First-principles data

With PBE0-D3(BJ)/SMD//B3LYP-D4, we obtain for Cl2 + Si(OH)2(GeH3)2 → SiCl(OH)2(GeH3) + GeH3Cl (in water) (solutes in molecular (undissociated) form, 1 M in pure water, implicit solvation only) (remark: checked against only a few measurements) a ΔG at 25 °C of -352.4 kJ/mol.
With DLPNO-CCSD(T)/CBS//B3LYP-D4 plus ωB97M-V/SMD solvation, we obtain for the reaction HCl + Ta(O)(OH)2(NHTa(O)(OH)2) → Ta(O)(OH)2(NH2) + Ta(O)Cl(OH)2 in aqueous solution (solutes in molecular (undissociated) form, 1 M in pure water, implicit solvation only) (remark: checked against only a few measurements) a ΔG at 25 °C of -71.9 kJ/mol.
Calculations on H2O + SiH2(OH)(SiH2PH2) → SiH2(OH)2 + SiH3(PH2) (in water) (solutes in molecular (undissociated) form, 1 M in pure water, implicit solvation only) with ωB97M-V/C-PCM//B3LYP-D4 (remark: checked against only a few measurements) yield a ΔG at 25 °C of -120.8 kJ/mol.
With PBE0-D3(BJ)/SMD//B3LYP-D4, we obtain for the reaction between CH3COOH and Si(OH)3(OSiH3) in aqueous solution giving Si(OH)3(OC(O)(CH3)) and SiH3(OH) (solutes in molecular (undissociated) form, 1 M in pure water, implicit solvation only) (remark: checked against only a few measurements) a ΔG at 25 °C of 29.9 kJ/mol.
With LC-ωPBE-D3(BJ)/SMD//B3LYP-D4, we obtain for H2O2 + Al(OH)2(SbH2)(H2O) → H2O + Al(OH)2(OSbH2)(H2O) (in water) (solutes in molecular (undissociated) form, 1 M in pure water, implicit solvation only) (remark: checked against only a few measurements) a ΔG at 25 °C of -425.9 kJ/mol.
Calculations on the aqueous reaction HF + Si(OH)2(NH2)(N(SiH3)2) → SiF(OH)2(NH2) + SiH3(NHSiH3) (undissociated molecules at 1 mol/L in pure water, no explicit solvent) with r²SCAN-D4/SMD//B3LYP-D4 (remark: checked against only a few measurements; the continuum hydrates HF too weakly) yield a ΔG at 25 °C of -83.7 kJ/mol.
With r²SCAN-D4/SMD//B3LYP-D4, we obtain for H2O2 + SiF(OH)2(SiH3) → H2O + SiF(OH)2(OSiH3) (in water) (solutes in molecular (undissociated) form, 1 M in pure water, implicit solvation only) (remark: checked against only a few measurements) a ΔG at 25 °C of -534.8 kJ/mol.
Calculations on CH3C(O)OOH + SiH(OH)(PH2)(SiH3) → CH3COOH + Si(OH)2(PH2)(SiH3) (in water) (solutes in molecular (undissociated) form, 1 M in pure water, implicit solvation only) with ωB97M-V/SMD//B3LYP-D4 (remark: checked against only a few measurements) yield a ΔG at 25 °C of -440.1 kJ/mol and a reaction energy (electronic, no ZPE or thermal corrections) of -448.7 kJ/mol.
With ωB97M-V/C-PCM//B3LYP-D4, we obtain for the aqueous reaction SiH(NH2)2(NHSiH3) + H2O → SiH3(NH2) + SiH(OH)(NH2)2 (undissociated molecules at 1 mol/L in pure water, no explicit solvent) (remark: checked against only a few measurements) a ΔG at 25 °C of -44.4 kJ/mol.
Calculations on the reaction HF + Mo(O)2(OH)(OMo(O)2(OH)) → Mo(O)2F(OH) + Mo(O)2(OH)2 in aqueous solution (solutes in molecular (undissociated) form, 1 M in pure water, implicit solvation only) with r²SCAN-D4/SMD//B3LYP-D4 (remark: checked against only a few measurements; the continuum hydrates HF too weakly) yield a ΔG at 25 °C of -15.9 kJ/mol.
Calculations on HF + SiH2(OH)(PH2) → SiH2F(OH) + PH3 (in water) (solutes in molecular (undissociated) form, 1 M in pure water, implicit solvation only) with ωB97M-V/SMD//B3LYP-D4 (remark: checked against only a few measurements; the continuum hydrates HF too weakly) yield a ΔG at 25 °C of -122.3 kJ/mol and a reaction energy (electronic, no ZPE or thermal corrections) of -116.3 kJ/mol.
With ωB97M-V/C-PCM//B3LYP-D4, we obtain for the aqueous reaction H2O2 + Si(OH)(SiH3)2(SnH3) → H2O + Si(OH)(SiH3)(SnH3)(OSiH3) (undissociated molecules at 1 mol/L in pure water, no explicit solvent) (remark: checked against only a few measurements) a ΔG at 25 °C of -517.2 kJ/mol.
Calculations on S(O)2(OH)(OOH) + GeH2(SiH3)2 → H2SO4 + GeH2(SiH3)(OSiH3) (in water) (solutes in molecular (undissociated) form, 1 M in pure water, implicit solvation only) with DLPNO-CCSD(T)/CBS//B3LYP-D4 plus ωB97M-V/SMD solvation (remark: checked against only a few measurements) yield a ΔG at 25 °C of -444.2 kJ/mol.
Calculations on the aqueous reaction NH3 + Si(OH)3(SiH3) → Si(OH)3(NH2) + SiH4 (undissociated molecules at 1 mol/L in pure water, no explicit solvent) with LC-ωPBE-D3(BJ)/SMD//B3LYP-D4 (remark: checked against only a few measurements) yield a ΔG at 25 °C of -74.8 kJ/mol.
With DLPNO-CCSD(T)/CBS//B3LYP-D4 plus ωB97M-V/SMD solvation, we obtain for the aqueous reaction HF + Si(OH)2(OSiH3)2 → H2O + SiF(OH)(OSiH3)2 (undissociated molecules at 1 mol/L in pure water, no explicit solvent) (remark: checked against only a few measurements; the continuum hydrates HF too weakly) a ΔG at 25 °C of -32.2 kJ/mol.
With PBE0-D3(BJ)/SMD//B3LYP-D4, we obtain for the reaction H2O + Ge(OH)3(NHGe(OH)3) → Ge(OH)3(NH2) + Ge(OH)4 in aqueous solution (solutes in molecular (undissociated) form, 1 M in pure water, implicit solvation only) (remark: checked against only a few measurements) a ΔG at 25 °C of -20.3 kJ/mol.